Q: What does r²SCAN+rVV10 with HSE06 band edges give for Cmc21 Zn2PN3(100) on P42/mnm SnO2(100)?
A: The barrier height for holes going from Zn$_{2}$PN$_{3}$ to SnO$_{2}$ is 2.48 eV and the barrier height for electrons going from SnO$_{2}$ to Zn$_{2}$PN$_{3}$ is 3.84 eV.

Q: What does r²SCAN+rVV10 with HSE06 band edges give for the MgO(100) [Fm3̄m]/RbLaS₂(101̄4) [R3̄m] interface?
A: The barrier height for holes going from MgO to RbLaS$_{2}$ is -1.11 eV and the barrier height for electrons going from RbLaS$_{2}$ to MgO is 2.15 eV.

Task: estimate the r²SCAN+rVV10 with HSE06 band edges result for P31c Si3N4(10-10) on Fm-3m CaF2(110).
Answer: barrier height for holes going from Si$_{3}$N$_{4}$ to CaF$_{2}$ 3.79 eV and barrier height for electrons going from CaF$_{2}$ to Si$_{3}$N$_{4}$ 0.44 eV

Task: estimate the r²SCAN+rVV10 with dielectric-dependent hybrid r²SCAN band edges result for the cubic GaP (110)/tetragonal ZnSiAs$_{2}$ (110) interface (remark: not checked against measurements).
Answer: barrier height for holes going from GaP to ZnSiAs$_{2}$ -0.39 eV and barrier height for electrons going from ZnSiAs$_{2}$ to GaP 0.14 eV